First-principles data

We ran DFT (PBEsol) on the (100) surface of Sc5SiTe4 in I4/m (4.5 Å film) and found that its surface energy is 0.9 J/m2.
We ran r2SCAN meta-GGA on the (11-20) surface of CdHgZn3Te5 in R3m (8.8 Å film) and found that its ionization energy is 5.4 eV.
When a (010)-oriented slab of SrLa5Ag6 (about 8 Å thick ({110} on the underlying cubic axes), with Cu for the outermost Ag) is calculated with vdW-DF-cx, the density of states within about 0.2 eV of the Fermi level is 1.038 states/eV per atom.
When V2PdCu in P4/mmm, No. 123 is calculated with r2SCAN meta-GGA, the lattice constant a is 3.634 Å and the lattice constant c is 3.966 Å.
We ran GAM on the (010) VTaO4 surface in P2_1/c, No. 14 (9.4 Å film) and found that its density of states within about 0.2 eV of the Fermi level is 0.467 states/eV per atom, its spin polarisation near the Fermi level is 100 % and its largest spin moment on one atom is 1.991 μB.
When the (0001) RhZn2Ga surface in P6_3/mmc, No. 194 (11.9 Å film) is calculated with GAM (remark: doubtful: it includes the strain energy of another functional's geometry), the surface energy is 1.0 J/m2.
When the (100) TlHBr2 surface in I4/mcm, No. 140 (11.0 Å film) is calculated with DFT (PBEsol), the ionization energy is 6.0 eV.
We ran r2SCAN meta-GGA on Mn4CoTe6 in R-3, No. 148 and found that its net moment is 1.7 μB/atom.